First-principles data

At the r2SCAN level, Cu substituting for Al at the coincidence interface of Al3Sc(111) with N-terminated WC-type TaN(0001) (most stable site, one solute atom per 0.87 nm², matched at 1:4 surface cells, rotated by 0°, TaN strained by -1.6% and -1.6%) (remark: an idealized interface, with no sites tried inside the TaN) shows a nearest Sc neighbor distance of the Cu solute of 2.76 angstrom, a nearest Al neighbor distance of the Cu solute of 2.79 angstrom, a nearest N neighbor distance of the Cu solute of 3.81 angstrom and an atomic volume of the Cu solute (Voronoi) of 16.6 Å3.